DFT results

Q: What does ωB97M-V/C-PCM//B3LYP-D4 give for aqueous Si-Si bond oxidation with H2O2 as the oxidant in the SiH2(OH)-Si(SiH3)(GeH3)2 cluster used to model SiGe (with 3 extra water molecules treated explicitly, 1 mol L⁻¹ etchant, oxidation via a multistep mechanism) (remark: this method missed its lab check; the change with temperature is unreliable)?
A: The decadic logarithm of the Eyring–Polanyi rate per bond in s⁻¹ at 80 °C with etchant at 1 mol dm⁻³ is -2.3.

Task: estimate the LC-ωPBE-D3(BJ)/SMD//B3LYP-D4 result for Si–H bond cleavage in SiF3-H by OH⁻ in aqueous solution (associative attack at 1 molar etchant, with 3 more water molecules included explicitly) (remark: this method missed its lab check; the change with temperature is unreliable).
Answer: decadic logarithm of the Eyring–Polanyi rate per bond in s⁻¹ at 80 °C with etchant at 1 mol dm⁻³ -1.5

Task: estimate the ωB97M-V/C-PCM//B3LYP-D4 result for the aqueous cleavage of the Si-O bond of Si(C3H7)(OH)2-OSiH3 (a cluster model of a low-k film or a silane's monolayer) by HF (3 further explicit waters, etchant at 1 mol/L, associative path) (remark: this method missed its lab check; the change with temperature is unreliable).
Answer: decadic logarithm of the Eyring–Polanyi rate per bond in s⁻¹ at 80 °C with etchant at 1 mol dm⁻³ 0.3

Task: estimate the LC-ωPBE-D3(BJ)/SMD//B3LYP-D4 result for the aqueous Ga(OH)2(H2O)-NHGa(OH)2(H2O) + H3PO4 reaction (Ga–N cleavage, GaN cluster model) (3 additional explicit water molecules, 1 M etchant, pathway in which the metal first binds the incoming group) (remark: this method missed its lab check; the change with temperature is unreliable; the metal has fewer neighbors than in many solids, so may react far more easily than its film; the metal may hold too few waters; ωB97M-V's barriers on metals are below measured ones; forms with a further bridge, which can be much lower, were left out).
Answer: decadic logarithm of the Eyring–Polanyi rate per bond in s⁻¹ at 80 °C with etchant at 1 mol dm⁻³ 2.6 and decadic logarithm of the Eyring–Polanyi rate per bond in s⁻¹ at 160 °C with etchant at 1 mol dm⁻³ 4.6

Task: estimate the PBE0-D3(BJ)/SMD//B3LYP-D4 result for the Si–Si cleavage step in silicon wet etching by aqueous HO2⁻ (cluster model Si(SiH3)2(OH)-SiH3, no O–O cleavage) (associative attack at 1 molar etchant, with 3 more water molecules included explicitly) (remark: this method missed its lab check; the change with temperature is unreliable).
Answer: decadic logarithm of the Eyring–Polanyi rate per bond in s⁻¹ at 80 °C with etchant at 1 mol dm⁻³ 3.6

Task: estimate the PBE0-D3(BJ)/SMD//B3LYP-D4 result for Si–H bond scission by HF2⁻(aq) in the SiGe model cluster Si(GeH3)3–H (associative attack at 1 molar etchant, with 3 more water molecules included explicitly) (remark: this method missed its lab check; the change with temperature is unreliable).
Answer: decadic logarithm of the Eyring–Polanyi rate per bond in s⁻¹ at 80 °C with etchant at 1 mol dm⁻³ -2.5

Task: estimate the ωB97M-V/C-PCM//B3LYP-D4 result for the aqueous cleavage of the Si-Ge bond of Si(OSiH3)(GeH3)2-GeH3 (a cluster model of SiGe under its native oxide) by water (adduct-free direct route in pure H₂O, 3 explicit waters in addition to the reactants) (remark: this method missed its lab check; the change with temperature is unreliable; ωB97M-V's barriers for Ge and SiGe are far above those from measured etch rates).
Answer: log10(k_Eyring/s⁻¹) per bond at 80 °C in pure water -2.8 and log10(k_Eyring/s⁻¹) per bond at 160 °C in pure water -1.4

Q: What does PBE0-D3(BJ)/SMD//B3LYP-D4 give for the acid hydrolysis reaction [BF3–F]⁻(aq) + H3O⁺(aq) (B–F cleavage) (microsolvated by 3 additional H2O, c(etchant) = 1 mol/L, direct path without an adduct) (remark: this method missed its lab check; the change with temperature is unreliable)?
A: The decadic logarithm of the Eyring–Polanyi rate per bond in s⁻¹ at 80 °C with etchant at 1 mol dm⁻³ is -7.0 and the decadic logarithm of the Eyring–Polanyi rate per bond in s⁻¹ at 160 °C with etchant at 1 mol dm⁻³ is -4.6.

Q: What does LC-ωPBE-D3(BJ)/SMD//B3LYP-D4 give for the aqueous cleavage of the Si-O bond of Si(OH)-O at a corner of the prism Si6O9, on the edge between its two triangles, whose other corners bear H (a cluster model of SiO2) by OH⁻ (associative attack at 1 molar etchant, with 3 more water molecules included explicitly) (remark: this method missed its lab check; the change with temperature is unreliable)?
A: The decadic logarithm of the Eyring–Polanyi rate per bond in s⁻¹ at 80 °C with etchant at 1 mol dm⁻³ is 2.4.

Q: What does PBE0-D3(BJ)/SMD//B3LYP-D4 give for the aqueous cleavage of the In-O bond of In(OH)2(H2O)-OGa(OH)2(H2O) (a cluster model of an oxide of In, Ga, Zn or Sn, such as IGZO or ITO) by HF2⁻ (3 additional explicit water molecules, 1 M etchant, pathway in which the metal first binds the incoming group) (remark: this method missed its lab check; the change with temperature is unreliable; the metal has fewer neighbors than in many solids, so may react far more easily than its film; the metal may hold too few waters; ωB97M-V's barriers on metals are below measured ones; forms with a further bridge, which can be much lower, were left out)?
A: The decadic logarithm of the Eyring–Polanyi rate per bond in s⁻¹ at 80 °C with etchant at 1 mol dm⁻³ is 7.3.

Task: estimate the LC-ωPBE-D3(BJ)/SMD//B3LYP-D4 result for the aqueous HF + HCl etch step that breaks the Si-O bond of the SiO2 model cluster Si(OSiH3)2F-OSiH3 (with 3 extra water molecules treated explicitly, 1 mol L⁻¹ preassembled etchant, via an associative pathway) (remark: this method missed its lab check; the change with temperature is unreliable).
Answer: lg(k/s⁻¹) per bond from Eyring theory at 80 °C and c(preassociated etchant) = 1 mol/L 1.5

Task: estimate the r2SCAN-D4/SMD//B3LYP-D4 result for Ge–Cl bond cleavage in Ge(OH)3-Cl by H2O in aqueous solution (associative route in pure H₂O, 3 explicit waters in addition to the reactants) (remark: this method missed its lab check; the change with temperature is unreliable).
Answer: log10(k_Eyring/s⁻¹) per bond at 80 °C in pure water 8.7 and log10(k_Eyring/s⁻¹) per bond at 160 °C in pure water 7.7

Q: What does r2SCAN-D4/SMD//B3LYP-D4 give for the Si-Sn bond-breaking step in wet etching of SiGeSn (modeled by the Si(OH)3-SnH3 cluster) by liquid water (associative route in pure H₂O, 3 explicit waters in addition to the reactants) (remark: this method missed its lab check; the change with temperature is unreliable)?
A: The log10(k_Eyring/s⁻¹) per bond at 80 °C in pure water is 3.5 and the log10(k_Eyring/s⁻¹) per bond at 160 °C in pure water is 3.7.

Q: What does LC-ωPBE-D3(BJ)/SMD//B3LYP-D4 give for the aqueous cleavage of the Si-N bond of Si(NH2)3-N(SiH3)2 (a cluster model of silicon nitride) by H2PO4⁻ (3 further explicit waters, etchant at 1 mol/L, associative path) (remark: this method missed its lab check; the change with temperature is unreliable; probably overstates the barrier, as another protonated group would leave first; ωB97M-V's Si-N barriers are far below those from measured etch rates)?
A: The decadic logarithm of the Eyring–Polanyi rate per bond in s⁻¹ at 80 °C with etchant at 1 mol dm⁻³ is 5.1 and the decadic logarithm of the Eyring–Polanyi rate per bond in s⁻¹ at 160 °C with etchant at 1 mol dm⁻³ is 5.6.

Q: What does PBE0-D3(BJ)/SMD//B3LYP-D4 give for aqueous-phase scission of the indium–nitrogen bond in In(OH)2(H2O)-NHIn(OH)2(H2O) (a molecular model for InN) by the F⁻ ion (3 additional explicit water molecules, 1 M etchant, pathway in which the metal first binds the incoming group) (remark: this method missed its lab check; the change with temperature is unreliable; the metal has fewer neighbors than in many solids, so may react far more easily than its film; the metal may hold too few waters; ωB97M-V's barriers on metals are below measured ones; forms with a further bridge, which can be much lower, were left out)?
A: The decadic logarithm of the Eyring–Polanyi rate per bond in s⁻¹ at 80 °C with etchant at 1 mol dm⁻³ is 2.9.

Q: What does PBE0-D3(BJ)/SMD//B3LYP-D4 give for wet-chemical Si-Si bond oxidation by aqueous peracetic acid in a SiH2(OH)-SiH2OH cluster representing silicon (with 3 extra water molecules treated explicitly, 1 mol L⁻¹ etchant, oxidation via a multistep mechanism) (remark: this method missed its lab check; the change with temperature is unreliable)?
A: The decadic logarithm of the Eyring–Polanyi rate per bond in s⁻¹ at 80 °C with etchant at 1 mol dm⁻³ is 2.2.

Q: What does PBE0-D3(BJ)/SMD//B3LYP-D4 give for Si–Cl bond cleavage in SiCl2(OH)-Cl by H2O in aqueous solution (associative route in pure H₂O, 3 explicit waters in addition to the reactants) (remark: this method missed its lab check; the change with temperature is unreliable)?
A: The log10(k_Eyring/s⁻¹) per bond at 80 °C in pure water is 5.9 and the log10(k_Eyring/s⁻¹) per bond at 160 °C in pure water is 5.8.

Task: estimate the r2SCAN-D4/SMD//B3LYP-D4 result for the aqueous cleavage of the Si-N bond of Si(NH2)2F-NHSiH3 (a cluster model of silicon nitride) by NH2O⁻ (3 further explicit waters, etchant at 1 mol/L, associative path) (remark: this method missed its lab check; the change with temperature is unreliable; probably overstates the barrier, as another protonated group would leave first; ωB97M-V's Si-N barriers are far below those from measured etch rates).
Answer: decadic logarithm of the Eyring–Polanyi rate per bond in s⁻¹ at 80 °C with etchant at 1 mol dm⁻³ 3.9

Q: What does DLPNO-CCSD(T)/CBS//B3LYP-D4 plus ωB97M-V/SMD solvation give for the aqueous cleavage of the Si-Si bond of SiH3-SiH3 (a cluster model of silicon) by HF with H3O⁺ (microsolvated by 3 additional H2O, c(preassociated etchant) = 1 mol/L, direct path without an adduct) (remark: this method missed its lab check; the change with temperature is unreliable)?
A: The lg(k/s⁻¹) per bond from Eyring theory at 80 °C and c(preassociated etchant) = 1 mol/L is -9.9.

Task: estimate the LC-ωPBE-D3(BJ)/SMD//B3LYP-D4 result for the aqueous cleavage of the Si-C bond of Si(CH2SiH3)F2-CH2SiH3 (a cluster model of SiC or SiCO) by OH⁻ (3 further explicit waters, etchant at 1 mol/L, associative path) (remark: this method missed its lab check; the change with temperature is unreliable).
Answer: decadic logarithm of the Eyring–Polanyi rate per bond in s⁻¹ at 80 °C with etchant at 1 mol dm⁻³ -6.4

Q: What does ωB97M-V/C-PCM//B3LYP-D4 give for the aqueous Si(NH2)3-N(CH3)SiH3 + HF reaction (Si–N cleavage, SiCN cluster model) (associative attack at 1 molar etchant, with 3 more water molecules included explicitly) (remark: this method missed its lab check; the change with temperature is unreliable; probably overstates the barrier, as another protonated group would leave first; ωB97M-V's Si-N barriers are far below those from measured etch rates)?
A: The decadic logarithm of the Eyring–Polanyi rate per bond in s⁻¹ at 80 °C with etchant at 1 mol dm⁻³ is 5.5.

Task: estimate the LC-ωPBE-D3(BJ)/SMD//B3LYP-D4 result for the aqueous H2O2 etch step on an oxidized Zr nitride surface (cluster ZrF3-NHZr(OH)3, Zr-N bond broken, O-O bond kept) (3 additional explicit water molecules, 1 M etchant, pathway in which the metal first binds the incoming group) (remark: this method missed its lab check; the change with temperature is unreliable; the metal has fewer neighbors than in many solids, so may react far more easily than its film; the metal may hold too few waters; ωB97M-V's barriers on metals are below measured ones; forms with a further bridge, which can be much lower, were left out).
Answer: decadic logarithm of the Eyring–Polanyi rate per bond in s⁻¹ at 80 °C with etchant at 1 mol dm⁻³ 4.9

Task: estimate the PBE0-D3(BJ)/SMD//B3LYP-D4 result for aqueous Si-Si bond oxidation with H2O2 as the oxidant in the Si(SiH3)(SnH3)(OH)-SiH3 cluster used to model SiGeSn (etchant conc. 1 M, single-step oxidation, 3 added explicit H₂O) (remark: this method missed its lab check; the change with temperature is unreliable; a lower path may exist).
Answer: decadic logarithm of the Eyring–Polanyi rate per bond in s⁻¹ at 80 °C with etchant at 1 mol dm⁻³ -6.4

Task: estimate the r2SCAN-D4/SMD//B3LYP-D4 result for aqueous Si-Si bond oxidation with H2O2 as the oxidant in the SiH2(OH)-Si(GeH3)3 cluster used to model SiGe (with 3 extra water molecules treated explicitly, 1 mol L⁻¹ etchant, oxidation via a multistep mechanism) (remark: this method missed its lab check; the change with temperature is unreliable).
Answer: decadic logarithm of the Eyring–Polanyi rate per bond in s⁻¹ at 80 °C with etchant at 1 mol dm⁻³ 1.4

Q: What does LC-ωPBE-D3(BJ)/SMD//B3LYP-D4 give for the aqueous cleavage of the Si-N bond of Si(NH2)2(OH)-NHSiH3 (a cluster model of silicon nitride) by acid hydrolysis with H3O⁺ (no further explicit waters, etchant at 1 mol/L, associative path) (remark: this method missed its lab check; the change with temperature is unreliable; probably overstates the barrier, as another protonated group would leave first; with so few waters the separated reactants lie too high, so the etchant seems too reactive; ωB97M-V's Si-N barriers are far below those from measured etch rates)?
A: The decadic logarithm of the Eyring–Polanyi rate per bond in s⁻¹ at 80 °C with etchant at 1 mol dm⁻³ is -5.3 and the decadic logarithm of the Eyring–Polanyi rate per bond in s⁻¹ at 160 °C with etchant at 1 mol dm⁻³ is -2.0.

Q: What does PBE0-D3(BJ)/SMD//B3LYP-D4 give for the wet-etch step in which aqueous OH⁻ breaks the Ge-O bond of the GeO2 cluster model GeCl2(OH)-OGeH3 (associative attack at 1 molar etchant, with 3 more water molecules included explicitly) (remark: this method missed its lab check; the change with temperature is unreliable)?
A: The decadic logarithm of the Eyring–Polanyi rate per bond in s⁻¹ at 80 °C with etchant at 1 mol dm⁻³ is 4.4.

Q: What does r2SCAN-D4/SMD//B3LYP-D4 give for the aqueous cleavage of the Si-Si bond of Si(OSiH3)3-SiH3 (a cluster model of silicon under its native oxide) by HF2⁻ (3 further explicit waters, etchant at 1 mol/L, associative path) (remark: this method missed its lab check; the change with temperature is unreliable; B3LYP-D4 and ωB97M-V disagree, so the saddle may be misplaced)?
A: The decadic logarithm of the Eyring–Polanyi rate per bond in s⁻¹ at 80 °C with etchant at 1 mol dm⁻³ is -0.2.

Q: What does PBE0-D3(BJ)/SMD//B3LYP-D4 give for the aqueous oxidation of the Ge-H bond of Ge(SiH3)3-H (a cluster model of SiGe) by peracetic acid (3 further explicit waters, etchant at 1 mol/L, one-step oxidation) (remark: this method missed its lab check; the change with temperature is unreliable; B3LYP-D4 and ωB97M-V disagree, so the saddle may be misplaced; ωB97M-V's barriers for Ge and SiGe are far above those from measured etch rates)?
A: The decadic logarithm of the Eyring–Polanyi rate per bond in s⁻¹ at 80 °C with etchant at 1 mol dm⁻³ is -3.0.

Q: What does ωB97M-V/C-PCM//B3LYP-D4 give for the aqueous cleavage of the Si-O bond of Si(OH)3-OAl(OH)3⁻ (a cluster model of a silicate of Al) by OH⁻ (3 further explicit waters, etchant at 1 mol/L, associative path) (remark: this method missed its lab check; the change with temperature is unreliable; continuum solvation is poor at so high a charge; the metal has fewer neighbors than in many solids, so may react far more easily than its film; the metal may hold too few waters; forms with a further bridge, which can be much lower, were left out)?
A: The decadic logarithm of the Eyring–Polanyi rate per bond in s⁻¹ at 80 °C with etchant at 1 mol dm⁻³ is 0.2.

Task: estimate the DLPNO-CCSD(T)/CBS//B3LYP-D4 plus ωB97M-V/SMD solvation result for Si–F bond cleavage in SiH3-F by OH⁻ in aqueous solution (associative attack at 1 molar etchant, with 3 more water molecules included explicitly) (remark: this method missed its lab check; the change with temperature is unreliable; rough, as its top isn't a saddle).
Answer: decadic logarithm of the Eyring–Polanyi rate per bond in s⁻¹ at 80 °C with etchant at 1 mol dm⁻³ 7.1

Task: estimate the DLPNO-CCSD(T)/CBS//B3LYP-D4 plus ωB97M-V/SMD solvation result for the hydrolytic cleavage of the Si-O bond in aqueous Si(CH3)3-OSiH3 (a cluster representing a low-k OSG dielectric) (adduct-free direct route in pure H₂O, 3 explicit waters in addition to the reactants) (remark: this method missed its lab check; the change with temperature is unreliable).
Answer: log10(k_Eyring/s⁻¹) per bond at 80 °C in pure water -12.6 and log10(k_Eyring/s⁻¹) per bond at 160 °C in pure water -9.4

Task: estimate the LC-ωPBE-D3(BJ)/SMD//B3LYP-D4 result for the Si–Ge bond-breaking step for Si(OSiH3)2(GeH3)-GeH3 + HF2⁻ in aqueous solution (cluster model of the SiGe underlying the native oxide) (associative attack at 1 molar etchant, with 3 more water molecules included explicitly) (remark: this method missed its lab check; the change with temperature is unreliable; ωB97M-V's barriers for Ge and SiGe are far above those from measured etch rates).
Answer: decadic logarithm of the Eyring–Polanyi rate per bond in s⁻¹ at 80 °C with etchant at 1 mol dm⁻³ 1.6